DFT results

An O atom (neighbours Ga at 1.94 Å (which has 5 O), In at 2.08 Å (6 O), Zn at 2.12 Å (5 O), In at 2.39 Å (6 O); 2.18 Å from the defect) at an O vacancy (charge +2; the missing O was bonded to 1 In and 3 Zn; nearest metals Zn at 2.0 Å, Zn at 2.1 Å, In at 2.3 Å, Zn at 2.6 Å and In at 3.2 Å) in amorphous InGaZnO$_{4}$ was studied in HSE06 on r2SCAN geometries (remark: such values missed their lab check; a learned potential made the glass), where its ¹⁷O quadrupolar coupling constant C_Q equals 3.53 MHz and its electric field gradient asymmetry parameter equals 0.63.

Within harmonic transition-state theory on optB88-vdW//rev-vdW-DF2, the reaction RuCl2(CO)3* → RuCl(CO)3* + Cl* on Ru/Si-terminated CsCl-type RuSi(110) (remark: the same calculation in rev-vdW-DF2 missed its lab check on barriers) is found to have a log10(k$_{f}$/s⁻¹) at 200 °C of 10.1, a log10(k$_{f}$/s⁻¹) at 300 °C of 10.6, a log10(k$_{f}$/s⁻¹) at 400 °C of 10.9, a log₁₀(k_−1/s⁻¹), reverse step, per site with θ = 1 for each reacting adsorbate, T = 300 °C of 9.0 and a log10 of the reactive sticking coefficient at 300 °C of 0.0.

Within PBEsol, In-substituted Ga$_{0.75}$Sc$_{0.25}$N in the layered hexagonal phase, kept flat, with In at 16.7% cation-site occupancy (stress-free, one quasi-random Ga28Sc12In8N48 cell) (remark: not checked against measurements) is found to have an energy relative to the wurtzite-type (B4) structure of 227.5 meV per formula unit.

Glide on (111) with slip vector 1/2[1$\bar{1}$0] in GaSb (space group No. 216) (in the shuffle set, with 10×10²⁰ free holes per cm³) was studied in HSE06 on r2SCAN geometries (remark: not checked against measurements; the cell has little or no gap), where its unstable SFE with both in-plane and out-of-plane relaxation equals 972 mJ/m².